Computed values

Task: estimate the r²SCAN on r²SCAN+rVV10 geometries result for a C atom (in C4H10AlO; bonded to 3 H and Al) of the adsorbed product of the step O-H* + AlMe2(OiPr) → O-AlMe(OiPr)* + CH4 on Ge(100)-(2×1), with one OH and one H on each dimer, and every OH on the same side of the row (coverage 0.78 per nm²) (remark: the product may have lower forms).
Answer: ground-state q_Bader(C) -0.76 e, Bader charge on core-ionised C, counting the hole's positive charge -1.36 e and adsorbate's uptake of Bader electrons in response to core ionisation (overstates the charge transfer) 0.11

Q: What does r²SCAN on r²SCAN+rVV10 geometries give for a C atom (bonded to 3 H and Al; C-Al 1.96 Å) of intact adsorbed AlMe2Cl on α-quartz SiO2(10-10) with 7.6 vicinal silanols per nm² (coverage 0.76 per nm²)?
A: The ground-state q_Bader(C) is -0.67 e, the Bader charge on core-ionised C, counting the hole's positive charge is -1.37 e and the adsorbate's uptake of Bader electrons in response to core ionisation (overstates the charge transfer) is 0.08.

Q: What does r²SCAN on r²SCAN+rVV10 geometries give for a C atom (in C6H14NSi; bonded to 2 H and C, and to Si of the surface; C-C 1.58 Å, C-surface Si 1.88 Å) of reacted SiH3(NiPr2) (split into C6H14NSi (on N and Si), H (on Si) and 2 × H (on N)) on beta-Si3N4 (0001) (clean surface) (θ = 0.67 nm⁻²) (remark: the surface is metastable, as it has a lower form; other products may be lower)?
A: The ground-state q_Bader(C) is -0.69 e, the Bader charge on core-ionised C, counting the hole's positive charge is -1.36 e and the adsorbate's uptake of Bader electrons in response to core ionisation (overstates the charge transfer) is 0.25.

Task: estimate the r²SCAN on r²SCAN+rVV10 geometries result for a C atom (in C2H6Al; bonded to 3 H and Al; one of 2 alike) of the adsorbed product of the step O-H* + AlMe3 → O-AlMe2* + CH4 on OH/H-terminated GaAs(110) (one OH on each top-layer Ga, one H on each top-layer As) (θ = 0.74 nm⁻²) (remark: the surface is metastable, as it has a lower form; the product may have lower forms).
Answer: ground-state q_Bader(C) -0.66 e, Bader charge on core-ionised C, counting the hole's positive charge -1.34 e, adsorbate's uptake of Bader electrons in response to core ionisation (overstates the charge transfer) 0.10 and peak-to-peak variation of the initial-state carbon 1s shift among like atoms 0.14 eV

Task: estimate the r²SCAN on r²SCAN+rVV10 geometries result for a C atom (bonded to 3 H and N; one of 6 alike) of intact adsorbed HfCp(NMe2)3 on (001) facet of monoclinic-phase HfO2, fluorinated to 7.6 bridging F per nm² (θ = 0.95 nm⁻²) (remark: one of several forms of this termination; the surface is metastable, as it has a lower form).
Answer: ground-state q_Bader(C) 0.33 e, Bader charge on core-ionised C, counting the hole's positive charge -0.77 e, adsorbate's uptake of Bader electrons in response to core ionisation (overstates the charge transfer) 0.14 and peak-to-peak variation of the initial-state carbon 1s shift among like atoms 0.31 eV

Task: estimate the r²SCAN on r²SCAN+rVV10 geometries result for a C atom (bonded to H, N and C; one of 2 alike) of intact adsorbed pyridine on bare a-Al2O3 (θ = 0.90 nm⁻²) (remark: one small patch, and a learned potential made the glass; a bond of the surface opens).
Answer: ground-state q_Bader(C) 0.51 e, Bader charge on core-ionised C, counting the hole's positive charge -0.71 e, adsorbate's uptake of Bader electrons in response to core ionisation (overstates the charge transfer) 0.11 and peak-to-peak variation of the initial-state carbon 1s shift among like atoms 0.06 eV

Task: estimate the r²SCAN on r²SCAN+rVV10 geometries result for a C atom (in C5H12CuNO; bonded to 3 H and N; one of 2 alike) of the adsorbed product of the step Si-H* + Cu(dmap)2 → Si-Cu(dmap)* + Hdmap (dmap = 1-dimethylamino-2-propoxo) on 2×1-reconstructed Si(100) slab with both atoms of every dimer singly H-terminated (θ = 0.85 nm⁻²) (remark: the product may have lower forms).
Answer: ground-state q_Bader(C) 0.30 e, Bader charge on core-ionised C, counting the hole's positive charge -0.79 e, adsorbate's uptake of Bader electrons in response to core ionisation (overstates the charge transfer) 0.23 and peak-to-peak variation of the initial-state carbon 1s shift among like atoms 0.10 eV

Q: What does r²SCAN on r²SCAN+rVV10 geometries give for a C atom (bonded to H and 2 C, and to Ni of the surface) of intact adsorbed RuCp2 on bare NiSi(010), in the setting Pnma, whose b is the shortest axis (coverage 0.89 per nm²) (remark: the thin slab distorts; the surface is metastable, as it has a lower form; partly dissociated, with a bond stretched by over 18%)?
A: The ground-state q_Bader(C) is -0.12 e, the Bader charge on core-ionised C, counting the hole's positive charge is -1.27 e and the adsorbate's uptake of Bader electrons in response to core ionisation (overstates the charge transfer) is 0.80.